Simulation summary

When a surface Hf atom (bonded to 5 O and N, and to F of the adsorbate; 1.1 Å below the adsorbate-free surface's top heavy atom; Hf-O 2.08 to 2.32 Å, Hf-N 2.23 Å, Hf-adsorbate F 1.97 Å) beside reacted ClF3 (split into ClF (with no bond to the surface) and 2 × F (on Hf)) on aminated m-HfO2(001) with 3.8 bridging NH2/nm² and 3.8 bridging OH/nm² (coverage 0.95 per nm²) is calculated with r²SCAN on r²SCAN+rVV10 geometries (remark: the surface is metastable, as it has a lower form; other products may be lower), the Bader charge on Hf in the ground state is 2.68 e and the Bader charge of Hf with the core hole (hole charge included) is 2.83 e.